Computed values

Formula & Method & W$_{sep}$ [J/m2] & Closest atomic contact across the interface [Å] & Dipole potential step across the interface [eV] \\
\hline
P21/c HfO2(11-1) on P-4m2 CdZnTe2(100) [zincblende (110)] & r2SCAN+rVV10 & 0.41 & 1.95 & 0.04 \\
trigonal Nd$_2$O$_2$Se (0001)/trigonal Hf$_2$N$_2$S (0001) & r2SCAN+rVV10 & 1.66 & 2.01 & -1.74 \\